optB88-vdW//r²SCAN+rVV10 predicts that butanethiol adsorbed on clean (0001) facet of Co (0.84 nm² cell) (remark: not checked against measurements) has an E_ads of the molecule (negative = bound) of -1.40 eV.
PBEsol gives the band of the rock of CH3 bonded to Si (mixed with the antisymmetric Si-C stretch of CH3 bonded to Si; the 3rd highest in wavenumber of 3 such; 2 modes per cell) at the reacting site after the step SiMe3(NMe2) → SiMe3* + NMe2* on bare α-Al2O3(0001) (1.4 nm² cell) (remark: not checked against measurements; the product may have lower forms) an infrared intensity per cell for polarization perpendicular to the surface of 2.6 km/mol.
HSE06 on r²SCAN geometries predicts that a Zn atom (bonded to 4 O; 3.25 Å from the defect) at an O vacancy holding one H (charge +1; as H on metal; the missing O was bonded to 1 Ga and 3 Zn; nearest metals Zn at 1.7 Å, Zn at 1.9 Å, Zn at 2.2 Å, Ga at 2.9 Å and Zn at 2.9 Å) in amorphous phase of In-Ga-Zn-O with 1:3:6 cation stoichiometry (remark: such values missed their lab check; a learned potential made the glass) has a ⁶⁷Zn quadrupole coupling C_Q (eQV_zz/h) of 21.0 MHz.
PBEsol predicts that Al on Si's site in a stack of amorphous SiO2 between W(110) electrodes with 1.8 more O per nm² (3.0 Å from the electrode's outer plane at interface 1, in the amorphous SiO2, at a site bonded to 4 O, 8.8×10¹³ per cm²) (remark: one site in one model; includes another atom's leaving its site; includes a wider rearrangement of the stack; not checked against measurements) has a formation energy at the electrode's Fermi level (against fcc Al and Si) of -2.09 eV.
r2SCAN predicts that an In atom (bonded to 5 O; 2.65 Å from the defect) at an O vacancy (charge +2; the missing O was bonded to 1 In and 2 Ga; nearest metals Ga at 2.2 Å, In at 2.6 Å, Ga at 3.0 Å, Zn at 3.4 Å and In at 3.5 Å) in amorphous phase of In-Ga-Zn-O with 1:3:2 cation stoichiometry (remark: not checked against measurements; a learned potential made the glass; includes a lasting rearrangement of the glass; without the cell's charged background, about 0.2 eV higher per unit of positive charge; with the core hole its sign may differ) has a ΔE_B(In 1s, initial state) with respect to the pristine-film In average of 0.54 eV and an initial-state chemical shift of the In 1s XPS binding energy from the same atom's defect-free value of 0.24 eV.
RPBE gives a regular Si-O bond near the interface of amorphous SiO2 on amorphous InGaZnO4 (model 2) (2.1 Å into the amorphous SiO2 from interface 1, total charge 0, reaction: Si-O + H2 → Si-H + H-O) (remark: one path at one site in one model; may include a change elsewhere in the stack; not checked against measurements) an apparent activation energy relative to the separated neutral site and gas-phase H2 of 2.78 eV and an E_FS relative to neutral site + H2(g) of 1.81 eV.
HSE06 ΔSCF on r²SCAN geometries predicts that an O atom (neighbours Ga at 1.85 Å (which has 3 O), Zn at 2.03 Å (5 O), In at 2.26 Å (6 O), In at 2.33 Å (5 O); 2.81 Å from the defect) at an O vacancy holding one H (charge +1; as H on metal; the missing O was bonded to 2 In, 1 Ga and 1 Zn; nearest metals Ga at 1.9 Å, In at 2.4 Å, In at 2.5 Å, Zn at 2.6 Å and In at 3.4 Å) in amorphous In-Ga-Zn oxide (In:Ga:Zn = 3:1:1) (remark: not checked against measurements; a learned potential made the glass; without the cell's charged background, about 0.2 eV higher per unit of positive charge) has an O 1s core-level shift (CLS) from the mean O binding energy in the pristine film of 0.08 eV.
LAK on r²SCAN geometries gives an O atom (bonded to 1 In, 1 Ga and 2 Zn; 3.39 Å from the defect) at an O vacancy (charge 0; the missing O was bonded to 2 In and 1 Ga; nearest metals In at 1.5 Å, In at 2.0 Å, Ga at 2.9 Å, Ga at 3.2 Å and In at 3.2 Å) in InGaZnO4 (amorphous, low density, 5.53 g/cm³) (remark: such values missed their lab check; a learned potential made the glass) an oxygen-17 quadrupolar coupling C_Q of 2.59 MHz.